Simulation summary

| Crystal | Space group | System | Functional | Heat of formation [eV atom⁻¹] | measured |
|---|---|---|---|---|---|
| Ca4In2Te5 | R-3m | - | r2SCAN | -1.46 | - |
| AlSCl | #156 | - | rev-vdW-DF2 | -1.39 | - |
| RhPd2Be2 | I4/mmm | - | r2SCAN | -0.54 | - |
| berlinite-type BPO<sub>4</sub> | - | - | HSE06 | -2.38 | - |
| GeSi2As | P-3m1 | - | r2SCAN | -0.02 | - |
| ThTe<sub>2</sub>Se | #63 | - | HSEsol | -1.23 | - |
| KPtBi | P21/m | no spin | r2SCAN | -0.38 | - |
| BaCu2SnS4 | Ama2 | - | r2SCAN+rVV10 | -0.97 | - |
| U<sub>3</sub>Si | #59 | - | PBE | -0.17 | U3Si (I4/mcm): formation enthalpy -22 kcal/mol, or -0.239 eV/atom (298 K) |
| LaRu3Si2 | P6/mmm | - | r2SCAN | -0.69 | - |
| Cs<sub>2</sub>Cr<sub>2</sub>Se<sub>3</sub> | #11 | - | PBE | -0.70 | - |
| Na<sub>3</sub>NiH<sub>5</sub> | #129 | - | PBE | -0.16 | - |
| MgCrN<sub>2</sub> | #194 | without spin polarization | r2SCAN | -0.81 | - |
| FeRhIr | #123 | - | r2SCAN | -0.10 | - |
| Li<sub>7</sub>Zn<sub>10</sub>Al<sub>3</sub> | #146 | - | r2SCAN | -0.12 | - |
| TaSiICl<sub>7</sub> | #1 | - | r2SCAN+rVV10 | -1.40 | - |
| PbPoS<sub>3</sub> | #62 | - | r2SCAN | -0.26 | - |
| Tl3PdBr5 | Immm | - | r2SCAN+rVV10 | -0.72 | - |
| CoFeN2 | I-42d | - | r2SCAN | 0.02 | - |
| ZrNiCu<sub>4</sub> | #216 | - | r2SCAN | -0.16 | - |
| Li<sub>2</sub>Hg<sub>3</sub>S<sub>4</sub> | #8 | - | r2SCAN+rVV10 | -0.61 | - |
| Na<sub>2</sub>HgCd | #216 | - | r2SCAN | -0.18 | - |
| BaCoO<sub>3</sub> | #15 | - | r2SCAN+U | -1.96 | - |
| TlScSe<sub>2</sub> | #194 | - | r2SCAN+rVV10 | -1.46 | - |